First-principles data

VCrGa in #12 was studied in DFT (r2SCAN), where its partial DOS of V 3d states at E_F per eV and V atom equals 0.57, its partial DOS of Cr 3d states at E_F per eV and Cr atom equals 0.40, its partial DOS of Ga 4s states at E_F per eV and Ga atom equals 0.008 and its partial DOS of Ga 4p states at E_F per eV and Ga atom equals 0.073. Within DFT (r2SCAN), Ca3IrCu2 in Pnma is found to have a partial DOS of Ca 3d states at E_F per eV and Ca atom of 0.42, a partial DOS of Ir 5d states at E_F per eV and Ir atom of 0.59 and a partial DOS of Cu 3d states at E_F per eV and Cu atom of 0.12. MnFe3Co4 in #123 was studied in DFT (r2SCAN), where its partial DOS of Mn 3d states at E_F per eV and Mn atom equals 0.19, its partial DOS of Fe 3d states at E_F per eV and Fe atom equals 0.089 and its partial DOS of Co 3d states at E_F per eV and Co atom equals 0.075. Mg14FeZn in #187 was studied in DFT (r2SCAN), where its partial DOS of Fe 3d states at E_F per eV and Fe atom equals 1.53 and its partial DOS of Zn 3d states at E_F per eV and Zn atom equals 0.004. LiSr3In2 in #164 was studied in DFT (r2SCAN), where its partial DOS of Sr 4d states at E_F per eV and Sr atom equals 0.43, its partial DOS of In 5s states at E_F per eV and In atom equals 0.023 and its partial DOS of In 5p states at E_F per eV and In atom equals 0.82. Within DFT (r2SCAN), Ni4PdCu in #12 is found to have a partial DOS of Ni 3d states at E_F per eV and Ni atom of 1.46, a partial DOS of Pd 4d states at E_F per eV and Pd atom of 0.43 and a partial DOS of Cu 3d states at E_F per eV and Cu atom of 0.29. Ru3Se8 in #148 was studied in DFT (r2SCAN), where its partial DOS of Ru 4d states at E_F per eV and Ru atom equals 0.83 and its partial DOS of Se 4p states at E_F per eV and Se atom equals 0.35. NiInHfS3 in P-1 was studied in DFT (r2SCAN), where its partial DOS of Ni 3d states at E_F per eV and Ni atom equals 0.64, its partial DOS of In 5s states at E_F per eV and In atom equals 0.025, its partial DOS of In 5p states at E_F per eV and In atom equals 0.032, its partial DOS of Hf 5d states at E_F per eV and Hf atom equals 0.071 and its partial DOS of S 3p states at E_F per eV and S atom equals 0.10. Y3Pd2Al9 in Immm was studied in DFT (r2SCAN), where its partial DOS of Y 4d states at E_F per eV and Y atom equals 0.61, its partial DOS of Pd 4d states at E_F per eV and Pd atom equals 0.17 and its partial DOS of Al 3p states at E_F per eV and Al atom equals 0.16. La2IrPt3Ge4 in #115 was studied in DFT (r2SCAN), where its partial DOS of La 5d states at E_F per eV and La atom equals 0.73, its partial DOS of La 4f states at E_F per eV and La atom equals 0.10, its partial DOS of Ir 5d states at E_F per eV and Ir atom equals 1.03, its partial DOS of Pt 5d states at E_F per eV and Pt atom equals 0.36, its partial DOS of Ge 4s states at E_F per eV and Ge atom equals 0.061 and its partial DOS of Ge 4p states at E_F per eV and Ge atom equals 0.36. Within DFT (r2SCAN), Ba2Au5Ga3 in P-4m2 is found to have a partial DOS of Ba 5d states at E_F per eV and Ba atom of 0.33, a partial DOS of Au 5d states at E_F per eV and Au atom of 0.070, a partial DOS of Ga 4s states at E_F per eV and Ga atom of 0.050 and a partial DOS of Ga 4p states at E_F per eV and Ga atom of 0.42. Within DFT (r2SCAN), Nb3V3Rh2 in Pmm2 is found to have a partial DOS of Nb 4d states at E_F per eV and Nb atom of 0.47, a partial DOS of V 3d states at E_F per eV and V atom of 0.79 and a partial DOS of Rh 4d states at E_F per eV and Rh atom of 0.33. KCuCrSe2S in #11 was studied in DFT (r2SCAN), where its partial DOS of Cu 3d states at E_F per eV and Cu atom equals 0.35, its partial DOS of Cr 3d states at E_F per eV and Cr atom equals 0.19, its partial DOS of Se 4p states at E_F per eV and Se atom equals 0.44 and its partial DOS of S 3p states at E_F per eV and S atom equals 0.18. Within r2SCAN+rVV10, TiSe2 in #166 is found to have a partial DOS of Ti 3d states at E_F per eV and Ti atom of 0.37 and a partial DOS of Se 4p states at E_F per eV and Se atom of 0.080. Pt6GaSn in #123 was studied in DFT (r2SCAN), where its partial DOS of Pt 5d states at E_F per eV and Pt atom equals 0.63, its partial DOS of Ga 4s states at E_F per eV and Ga atom equals 0.002, its partial DOS of Ga 4p states at E_F per eV and Ga atom equals 0.010, its partial DOS of Sn 5s states at E_F per eV and Sn atom equals 0.001 and its partial DOS of Sn 5p states at E_F per eV and Sn atom equals 0.011. Within DFT (r2SCAN), HfGa2Ge in #139 is found to have a partial DOS of Hf 5d states at E_F per eV and Hf atom of 0.70, a partial DOS of Ga 4s states at E_F per eV and Ga atom of 0.19, a partial DOS of Ga 4p states at E_F per eV and Ga atom of 0.20, a partial DOS of Ge 4s states at E_F per eV and Ge atom of 0.056 and a partial DOS of Ge 4p states at E_F per eV and Ge atom of 0.61. CuPdSe3 in P21/m was studied in DFT (r2SCAN), where its partial DOS of Cu 3d states at E_F per eV and Cu atom equals 0.30, its partial DOS of Pd 4d states at E_F per eV and Pd atom equals 0.24 and its partial DOS of Se 4p states at E_F per eV and Se atom equals 0.41. Within DFT (r2SCAN), Ti6AlGe in P-6m2 is found to have a partial DOS of Ti 3d states at E_F per eV and Ti atom of 0.67, a partial DOS of Al 3p states at E_F per eV and Al atom of 0.30, a partial DOS of Ge 4s states at E_F per eV and Ge atom of 0.008 and a partial DOS of Ge 4p states at E_F per eV and Ge atom of 0.20. Ta3Ru in #123 was studied in DFT (r2SCAN), where its partial DOS of Ta 5d states at E_F per eV and Ta atom equals 0.32 and its partial DOS of Ru 4d states at E_F per eV and Ru atom equals 0.25. La2Mg4CuAg in #38 was studied in DFT (r2SCAN), where its partial DOS of La 5d states at E_F per eV and La atom equals 1.25, its partial DOS of La 4f states at E_F per eV and La atom equals 0.10, its partial DOS of Cu 3d states at E_F per eV and Cu atom equals 0.048 and its partial DOS of Ag 4d states at E_F per eV and Ag atom equals 0.028. Ni3Pt2 in #6 was studied in DFT (r2SCAN), where its partial DOS of Ni 3d states at E_F per eV and Ni atom equals 0.74 and its partial DOS of Pt 5d states at E_F per eV and Pt atom equals 0.42. ZrVIr in #38 was studied in DFT (r2SCAN), where its partial DOS of Zr 4d states at E_F per eV and Zr atom equals 0.47, its partial DOS of V 3d states at E_F per eV and V atom equals 0.78 and its partial DOS of Ir 5d states at E_F per eV and Ir atom equals 0.32. FeCoGa2 in P4/mmm was studied in DFT (r2SCAN), where its partial DOS of Fe 3d states at E_F per eV and Fe atom equals 0.70, its partial DOS of Co 3d states at E_F per eV and Co atom equals 0.35, its partial DOS of Ga 4s states at E_F per eV and Ga atom equals 0.004 and its partial DOS of Ga 4p states at E_F per eV and Ga atom equals 0.12. Within r2SCAN+U, Na2NiInO4 in #10 is found to have a partial DOS of Ni 3d states at E_F per eV and Ni atom of 0.23, a partial DOS of In 5s states at E_F per eV and In atom of 0.00, a partial DOS of In 5p states at E_F per eV and In atom of 0.013 and a partial DOS of O 2p states at E_F per eV and O atom of 0.18.